SiHCl3* dissociation to SiHCl2* + Cl* over Cl-precovered (8.0 nm⁻²), Si-terminated tetragonal WSi2(112), 1.24 nm² cell
functional: harmonic transition-state theory on r2SCAN+rVV10//rev-vdW-DF2
remark: the same calculation in rev-vdW-DF2 missed its lab check on clean surfaces' barriers; the layer has a lower arrangement that the search missed; the surface itself rearranges; counts from the reactant's rearranged layer; the top may be too high, as its layer is in a higher form than the reactant's; may include a further rebuilding of the surface
log10 of the reaction probability per collision from the gas (300 °C, if the layer doesn't block it): -35.7

the reaction Ru(dmpd)2* → Ru(CH3C(CH)CHC(CH2)CH3)(dmpd)* + H* on Ru(0001) precovered with 5.0 H per nm², 1.59 nm² cell, dmpd: 2,4-dimethylpentadienyl
functional: harmonic transition-state theory on RPBE//rev-vdW-DF2
remark: the search may have missed a lower arrangement of the layer; any barrier to entering the layer is left out; may be too fast, as any rise to the separated fragments isn't counted
log10 of the reaction probability per collision from the gas (300 °C, if the layer doesn't block it): -15.7

dissociation of adsorbed CH3OH into adsorbed CH3O and H on Rh(211) with 1.7 preadsorbed Cp ligands per nm², 1.78 nm² cell
functional: harmonic transition-state theory on RPBE//rev-vdW-DF2
remark: the search may have missed a lower arrangement of the layer; any barrier to entering the layer is left out
log10 of the reaction probability per collision from the gas (300 °C, if the layer doesn't block it): -8.3

reaction Co(acac)3* → Co(CH3C(O)CHC(CH2)O)(acac)2* + H* on Co/Si-terminated CoSi(100) precovered with 10.2 H per nm², 1.56 nm² cell, acac: acetylacetonate
functional: harmonic transition-state theory on RPBE//rev-vdW-DF2
remark: may be too fast, as any rise to the separated fragments isn't counted
log10 of the reaction probability per collision from the gas (300 °C, if the layer doesn't block it): -42.0